First-principles data

Crystal	Symmetry	System	Functional	Result	experimental value
Rb2Sc2B2TeO10	P21/c	-	r2SCAN meta-GGA	ρ_calc 4.57 g/cm^3; ΔE vs. competing phases 79 meV/atom; cohesive energy E_c 5.59 eV per atom	-
ordered InAs0.25P0.75	Amm2	-	r²SCAN+rVV10	ρ_calc 4.98 g/cm^3; ΔE vs. competing phases 4 meV/atom; cohesive energy E_c 3.39 eV per atom	-
Bi2Ru2O7	Fd-3m	spin polarization neglected	r2SCAN meta-GGA	ρ_calc 8.94 g/cm^3; cohesive energy E_c 4.58 eV per atom; total density of states (TDOS) at E_F 0.164 per eV per atom	-
LaPd2Cu	I4/mmm	-	r2SCAN meta-GGA	ρ_calc 9.27 g/cm^3; ΔE vs. competing phases 186 meV/atom; cohesive energy E_c 4.49 eV per atom; total density of states (TDOS) at E_F 0.29 per eV per atom	-
NbTeSe	P21/m	-	r²SCAN+rVV10	ρ_calc 6.81 g/cm^3; ΔE vs. competing phases 46 meV/atom; cohesive energy E_c 4.73 eV per atom; total density of states (TDOS) at E_F 0.54 per eV per atom	-
Ti24Al8C32O	Cm	spin polarization neglected	r2SCAN meta-GGA	ρ_calc 4.53 g/cm^3; cohesive energy E_c 6.61 eV per atom; total density of states (TDOS) at E_F 0.132 per eV per atom	-
CuIn31O32	I4mm	-	r2SCAN meta-GGA	ρ_calc 5.91 g/cm^3; ΔE vs. competing phases 50 meV/atom; cohesive energy E_c 4.14 eV per atom	-
Pd8ZnSb2	R-3c	-	r2SCAN meta-GGA	ρ_calc 10.93 g/cm^3; ΔE vs. competing phases 28 meV/atom; cohesive energy E_c 3.98 eV per atom; total density of states (TDOS) at E_F 0.51 per eV per atom	-
BaCuSeF	P4/nmm	-	r²SCAN+rVV10	ρ_calc 6.19 g/cm^3; ΔE vs. competing phases -31 meV/atom; cohesive energy E_c 4.76 eV per atom	-
GeAs2Te4	R-3m	-	r2SCAN meta-GGA	ρ_calc 6.02 g/cm^3; cohesive energy E_c 2.65 eV per atom	density 6.26 g/cm³ (trigonal, X-ray density)
BaCaNb4N8	P-31m	-	r2SCAN meta-GGA	ρ_calc 4.88 g/cm^3; ΔE vs. competing phases -9 meV/atom; cohesive energy E_c 6.10 eV per atom	-
CuNi7S16	P-1	-	HSEsol	ρ_calc 4.50 g/cm^3; ΔE vs. competing phases 11 meV/atom	-